Calculated properties

Crystal; Space group; Case; Method; Remark; Result
Zr4AgGa intermetallic; I422; uniaxially strained by -1.6% along [100]; r2SCAN; without LO-TO splitting; highest phonon wavenumber at q = 0 (without LO–TO splitting) 250 1/cm
ordered Ga0.5Al0.5P; R-3m; -; r2SCAN; without LO-TO splitting; highest phonon wavenumber at q = 0 (without LO–TO splitting) 469 1/cm
AuSbO4; C2/c; -; PBEsol; -; K0 38 GPa
Ga3Al2P3Sb2; Imm2; -; PET-OMat-S (machine-learned potential); -; "G_Hill 37.86 GPa; Hill-averaged Young's modulus 94.29 GPa; Voigt-Reuss-Hill Poisson ratio ν_VRH 0.245; Vickers hardness (empirical model) 5.717 GPa; longitudinal sound velocity vl (polycrystalline) 5.212 km s⁻¹; transverse acoustic velocity vT in polycrystalline form 3.028 km s⁻¹"
Ti2TaAl5; I4/mmm; -; SCAN+rVV10; -; electronic DOS in a window of about ±0.2 eV centered on the Fermi energy 0.555 states/eV per atom
tungsten vanadium carbide WV4C5; P-6m2; fixed WMo4C5 cell; PBEsol; -; total magnetic moment per atom 0.23 Bohr magnetons per atom
ordered In0.5Ga2.5Te2; Cm; -; MACE-MPA-0 (machine-learned potential); -; E_f -0.23 eV atom⁻¹
LaPdCuZn intermetallic; R3m; -1.2% (11-20) biaxial strain; PBEsol; -; lowest optical-branch frequency at the BZ center (negative for an imaginary mode) 86.45 1/cm
TiSn3S6Se2; R-3m; -; PET-MAD-S 1.6 (machine-learned potential); -; "G_Hill 26.45 GPa; Hill-averaged Young's modulus 66.56 GPa; C11 79.86 GPa; C12 27.49 GPa; C13 25.45 GPa; C33 97.46 GPa"
tantalum ruthenium nitride TaRuN2; P321; -; r2SCAN+SOC; -; E_f -0.36 eV atom⁻¹
BaPdF6; Fm-3m; -; SevenNet-l3i5 (machine-learned potential); -; K0 39 GPa
radium strontium selenide RaSr2Se3; P-3m1; -; vdW-DF2; -; E_f -2.15 eV atom⁻¹
magnesium titanium carbide MgTi3C; Pm-3m; -; PBEsol; -; mean atomic volume 15.0 Å³/atom
Na2LaO6I; R-3; -1% (11-20) biaxial strain; MACE-MPA-0 (machine-learned potential); -; "strain energy per atom 1.363 meV/atom; mean in-plane normal stress in the tension-positive convention -1.555 GPa"
calcium zinc oxide CaZnO2; R-3m; -; HSE06; -; "crystallographic density Dx 3.505 g/cc; average nearest-neighbor distance 1.910 Å; lattice parameter along the a axis 3.579 Å; c-axis lattice parameter 17.61 Å; ⟨d⟩ from the Ca site to its 6 NNs 2.381 Å"
CuAgB2S4; I-4; -; PBEsol; -; "average high-frequency dielectric constant 8.470; n∞ (orientational average) 2.910; birefringence Δn (ne − no) -0.099"